Calculated properties

Formula & Case & Theory & Remark & Result \\
\hline
amorphous ternary oxide containing indium and gallium in a mole ratio of 3 to 1 & In atom (bonded to 6 O at 2.12 to 2.36 Å), sample 5, generated by quenching, no defect introduced & r2SCAN meta-GGA & such values missed their lab check, which had only other elements; a learned potential made the glass & ¹¹⁵In NMR quadrupolar coupling parameter C_Q -155 MHz; quadrupolar asymmetry parameter ηQ 0.78 \\
amorphous In-Ga oxide (In:Ga = 2:1) & In atom (bonded to 5 O; 2.89 Å from the defect) at an O vacancy (charge +2; the missing O was bonded to 2 In and 1 Ga; nearest metals In at 2.0 Å, In at 2.1 Å, Ga at 2.4 Å, In at 2.9 Å and Ga at 3.4 Å) & LAK on r2SCAN geometries & such values missed their lab check, which had only other elements; a learned potential made the glass; includes a lasting rearrangement of the glass & ¹¹⁵In NMR quadrupolar coupling parameter C_Q 387 MHz \\
amorphous ternary oxide containing indium and zinc in a mole ratio of 2 to 1 & In atom (bonded to 5 O at 2.08 to 2.22 Å), sample 5, generated by quenching, no defect introduced & r2SCAN meta-GGA & such values missed their lab check, which had only other elements; a learned potential made the glass & ¹¹⁵In NMR quadrupolar coupling parameter C_Q 124 MHz; quadrupolar asymmetry parameter ηQ 0.61 \\
amorphous indium gallium zinc oxide with an atomic ratio of In:Ga:Zn = 2:3:1 & In atom (bonded to 6 O; to 5 O without the defect; 3.58 Å from the defect) at interstitial H (charge +1; as a hydroxyl; nearest metals Ga at 2.5 Å, In at 2.6 Å, In at 2.6 Å, In at 2.8 Å and Zn at 3.2 Å) & LAK on r2SCAN geometries & such values missed their lab check, which had only other elements; a learned potential made the glass; includes a lasting rearrangement of the glass & ¹¹⁵In NMR quadrupolar coupling parameter C_Q 242 MHz \\
amorphous indium gallium zinc oxide with an atomic ratio of In:Ga:Zn = 3:1:1 & In atom (bonded to 6 O; 3.54 Å from the defect) (the higher in coupling of 2 such) at an O vacancy with one H 2.1 Å away (charge -1; as H on metal; the missing O was bonded to 1 In and 3 Zn; the metals nearest to the vacant site are Zn at 1.6 Å, Zn at 1.9 Å, In at 2.0 Å, Zn at 2.7 Å and Zn at 3.3 Å) & HSE06 on r2SCAN geometries & such values missed their lab check, which had only other elements; a learned potential made the glass; it may ionize in a larger cell; metals trap two of the electrons, and in HSE06 such forms are almost never as stable as charge +1 & ¹¹⁵In NMR quadrupolar coupling parameter C_Q 228 MHz \\
amorphous ternary oxide containing indium and zinc in a mole ratio of 5 to 1 & In atom (bonded to 5 O and 1 H; to 6 O without the defect; 2.20 Å from the defect) at an O vacancy holding one H (charge +1; as H on metal; the missing O was bonded to 3 In; nearest metals In at 2.0 Å, In at 2.3 Å, In at 2.3 Å, Zn at 3.0 Å and In at 3.4 Å) & HSE06 on r2SCAN geometries & such values missed their lab check, which had only other elements; a learned potential made the glass & ¹¹⁵In NMR quadrupolar coupling parameter C_Q -347 MHz \\
amorphous indium gallium zinc oxide with an atomic ratio of In:Ga:Zn = 3:2:1 & In atom (neighbours O at 2.00, 2.03, 2.11 and 2.14 Å; nearest metal In at 3.24 Å; 3.63 Å from the defect) at interstitial H (charge +1; as a hydroxyl; nearest metals Ga at 2.4 Å, Zn at 2.5 Å, Ga at 2.8 Å, Zn at 2.9 Å and Ga at 3.1 Å) & HSE06 on r2SCAN geometries & such values missed their lab check, which had only other elements; a learned potential made the glass; the sign means little, as η is near 1 & ¹¹⁵In NMR quadrupolar coupling parameter C_Q -431 MHz; quadrupolar asymmetry parameter ηQ 1 \\
amorphous indium gallium zinc oxide with an atomic ratio of In:Ga:Zn = 10:1:1 & In atom (bonded to 6 O and 1 H; to 6 O without the defect; 1.96 Å from the defect) at interstitial H (charge -1; as H on metal; nearest metals In at 1.7 Å, In at 2.0 Å, In at 3.1 Å, In at 3.5 Å and Ga at 3.7 Å) & r2SCAN meta-GGA & such values missed their lab check, which had only other elements; a learned potential made the glass; usually not the lowest form at this charge & ¹¹⁵In NMR quadrupolar coupling parameter C_Q 141 MHz; quadrupolar asymmetry parameter ηQ 0.89 \\
amorphous ternary oxide containing indium and zinc in a mole ratio of 1 to 2 & In atom (bonded to 3 O and 2 H; to 5 O without the defect; 1.86 Å from the defect) at an O vacancy with two H 4.1 and 4.2 Å away (charge 0; as two H on metals; the missing O was bonded to 4 In; the metals nearest to the vacant site are In at 2.3 Å, In at 2.6 Å, In at 2.6 Å, In at 2.8 Å and Zn at 3.0 Å) & HSE06 on r2SCAN geometries & such values missed their lab check, which had only other elements; a learned potential made the glass & ¹¹⁵In NMR quadrupolar coupling parameter C_Q -199 MHz \\